{"compound": "Pb2Sn2SeS3", "space_group": "Cmmm", "system": "+0.5% uniaxial strain along [001]", "method": "N12", "strain energy per atom [meV atom⁻¹]": 0.083, "uniaxial stress (tension positive) [GPa]": 0.307}
{"compound": "Ni1 O1 Zr3", "space_group": "Cmcm", "system": "under biaxial strain of -3% in the (001) plane", "method": "PET-MAD-S 1.6 (machine-learned potential)", "strain energy per atom [meV atom⁻¹]": 25.04, "mean in-plane stress σ∥ (positive = tensile) [GPa]": -8.625}
{"compound": "Cd2 S2 Te3 Zn3", "space_group": "R3m", "system": "+2% (0001) biaxial strain, out-of-plane dimension fixed", "method": "PBEsol", "strain energy per atom [meV atom⁻¹]": 6.919, "mean in-plane stress σ∥ (positive = tensile) [GPa]": 2.189}
{"compound": "La4NiPt3Sn2", "space_group": "Cm", "system": "+2% biaxial strain in the (010) plane, other dimensions held", "method": "SevenNet-l3i5 (machine-learned potential)", "remark": "doubtful: it relaxed to a cell whose proportions differ from the given one's by over 8%", "strain energy per atom [meV atom⁻¹]": 10.53, "mean in-plane stress σ∥ (positive = tensile) [GPa]": 3.237}
{"compound": "Pt4 S7 Se3 Zr1", "space_group": "P3m1", "system": "+1.6% (0001) biaxial strain, out-of-plane dimension fixed", "method": "r²SCAN+rVV10", "strain energy per atom [meV atom⁻¹]": 7.153, "mean in-plane stress σ∥ (positive = tensile) [GPa]": 3.548}
{"compound": "Fe3 Ni12 Pd1", "space_group": "P4/mmm", "system": "sheared by +1.5% between the [001] and [110] axes", "method": "PET-OMat-S (machine-learned potential)", "strain energy per atom [meV atom⁻¹]": 0.979, "shear stress component [GPa]": 1.865}
{"compound": "Ca1 Co1 O8 S2", "space_group": "C2/m", "system": "[100] axis strained uniaxially by +0.5%", "method": "MACE-MPA-0 (machine-learned potential)", "strain energy per atom [meV atom⁻¹]": 0.073, "uniaxial stress (tension positive) [GPa]": 0.366}
{"compound": "Fe1 Ga5 Ta1", "space_group": "P4/mmm", "system": "under biaxial strain of -0.75% in the (001) plane", "method": "PET-OMat-S (machine-learned potential)", "strain energy per atom [meV atom⁻¹]": 1.031, "mean in-plane stress σ∥ (positive = tensile) [GPa]": -1.417}
{"compound": "Ag1 Pt5", "space_group": "P4/mmm", "system": "under biaxial strain of -0.8% in the (100) plane", "method": "MACE-MPA-0 (machine-learned potential)", "strain energy per atom [meV atom⁻¹]": 1.987, "mean in-plane stress σ∥ (positive = tensile) [GPa]": -2.482}
{"compound": "C1 K1 N1 S1", "space_group": "Pbcm", "system": "[100] axis strained uniaxially by +1%", "method": "PET-OMAD-S (machine-learned potential)", "strain energy per atom [meV atom⁻¹]": 0.119, "uniaxial stress (tension positive) [GPa]": 0.187}
{"compound": "Na4MgSi2Se6", "space_group": "C2", "system": "-1% uniaxial strain along [100]", "method": "PBEsol", "strain energy per atom [meV atom⁻¹]": 0.488, "uniaxial stress (tension positive) [GPa]": -0.554}
{"compound": "Be1 Cd5 S3 Te3", "space_group": "Cm", "system": "under biaxial strain of -3.6% in the (001) plane", "method": "SevenNet-l3i5+D3(BJ) (machine-learned potential)", "strain energy per atom [meV atom⁻¹]": 11.93, "mean in-plane stress σ∥ (positive = tensile) [GPa]": -1.950}
{"compound": "Mg2 Pd3 Pt1", "space_group": "Cmmm", "system": "under biaxial strain of +1.5% in the (001) plane", "method": "PET-OMat-S (machine-learned potential)", "strain energy per atom [meV atom⁻¹]": 1.921, "mean in-plane stress σ∥ (positive = tensile) [GPa]": 1.242}
{"compound": "stannite Ag2ZnSiSe4", "space_group": "I-42m", "system": "under biaxial strain of -1.5% in the (001) plane", "method": "SevenNet-l3i5 (machine-learned potential)", "strain energy per atom [meV atom⁻¹]": 1.898, "mean in-plane stress σ∥ (positive = tensile) [GPa]": -0.813}
{"compound": "Ag4 Cd1 La5", "space_group": "P4/mmm", "system": "under biaxial strain of -1% in the (001) plane", "method": "r²SCAN", "remark": "doubtful", "strain energy per atom [meV atom⁻¹]": 1.096}
{"compound": "Bi2 Se3", "space_group": "P31c", "system": "under biaxial strain of -1% in the (10-10) plane", "method": "GFN1-xTB (tight binding)", "strain energy per atom [meV atom⁻¹]": 1.349, "mean in-plane stress σ∥ (positive = tensile) [GPa]": -0.875}
{"compound": "Bi1 O2", "space_group": "C2/c", "system": "under biaxial strain of +2% in the (001) plane", "method": "r²SCAN", "strain energy per atom [meV atom⁻¹]": 5.421, "mean in-plane stress σ∥ (positive = tensile) [GPa]": 3.208}
{"compound": "MnFe2Pt2Pd5", "space_group": "P4mm", "system": "-0.8% biaxial strain in the (001) plane", "method": "SevenNet-0 (machine-learned potential)", "strain energy per atom [meV atom⁻¹]": 0.555, "mean in-plane stress σ∥ (positive = tensile) [GPa]": -0.830}
{"compound": "Bi4 Ge1 Se8 Sn1", "system": "free-standing 2D crystal, in-plane strain: +2%, biaxial", "method": "rev-vdW-DF2", "strain energy per atom [meV atom⁻¹]": 5.276, "mean in-plane 2D stress (positive = tensile) [N/m]": 2.030}
{"compound": "Fe2CoNiB4", "space_group": "Amm2", "system": "+0.5% biaxial strain in the (010) plane", "method": "PET-OMat-S (machine-learned potential)", "strain energy per atom [meV atom⁻¹]": 0.550, "mean in-plane stress σ∥ (positive = tensile) [GPa]": 2.236}
{"compound": "BaCu4Se3", "space_group": "Cmcm", "system": "+3% biaxial strain in the (100) plane, other dimensions held", "method": "SevenNet-0 (machine-learned potential)", "strain energy per atom [meV atom⁻¹]": 11.52, "mean in-plane stress σ∥ (positive = tensile) [GPa]": 2.857}
{"compound": "Fe13 Ge3", "space_group": "Pm-3m", "system": "+3% [111] uniaxial strain, lateral dimensions fixed", "method": "PBEsol", "remark": "doubtful", "strain energy per atom [meV atom⁻¹]": 10.75}
{"compound": "Mo2 O8 Zr1", "space_group": "P-3m1", "system": "[1-100] axis strained uniaxially by +1%", "method": "rev-vdW-DF2", "strain energy per atom [meV atom⁻¹]": 0.318, "uniaxial stress (tension positive) [GPa]": 0.665}
{"compound": "palmierite-type Sr3V2O8", "system": "under biaxial strain of +1.5% in the (0001) plane", "method": "PBEsol", "strain energy per atom [meV atom⁻¹]": 2.126, "mean in-plane stress σ∥ (positive = tensile) [GPa]": 1.834}